Simulation summary

Si vacancy with 4 N in place of 4 C beside it near the interface of SiO2 on the polar faces of 4H-SiC, 3.2 Å into the 4H-SiC from interface 1, the Si face, (0001), of 4H-SiC against SiO2 / HSE (remark: one site in one model; shallow levels aren't counted) / stable charge state across the 4H-SiC band gap: 0.00 e